We ran MACE-MPA-0 (machine-learned potential) on CaCNSb (R3m) (at 1.5 GPa) (remark: without LO-TO splitting) and found that its maximum zone-center phonon frequency (no LO-TO splitting) is 1776 cm⁻¹. When CoIn3 (P42/mnm) (+1.5% biaxial strain in the (001) plane, other dimensions held) is calculated with AM05, the density of states N(E) averaged over approximately E_F ± 0.4 eV is 0.471 states/eV per atom.